crystal, space group, theory, remark, result
MoPt2, Immm, PET-OMat-S (machine-learned potential), -, minimum optical phonon frequency ω_min at the Γ point (imaginary modes negative) 99.97 cm⁻¹
CuSiAsTe, R3m, SevenNet-0 (machine-learned potential), -, minimum optical phonon frequency ω_min at the Γ point (imaginary modes negative) 42.58 cm⁻¹
Ta3PtB4, Pmmm, PET-OMat-S (machine-learned potential), -, volume 11.1 A^3/atom
Zr4AuCu, I422, r2SCAN, without LO-TO splitting, highest Γ-point phonon frequency 234 cm⁻¹
ZrTiS4Br4, C2, TASK, -, m_h* (harmonic average over directions) 3.354 mₑ
Na2HgTe2, I4/mmm, HSE06, -, volume 37.2 A^3/atom
NbRuIr, P6_3/mmc, PBEsol, -, "minimum optical phonon frequency ω_min at the Γ point (imaginary modes negative) 73.00 cm⁻¹; ρ_ab (phonon-limited, 300 K) 28.49 uOhm cm; phonon resistivity ρ_ph parallel to c at T = 300 K 22.33 uOhm cm; electron-phonon coupling strength λ 0.457; electronic MFP λ_e (T = 300 K) 6.939 nm"
Li3ReO4, I-42m, r2SCAN, -, computed band gap 1.03 eV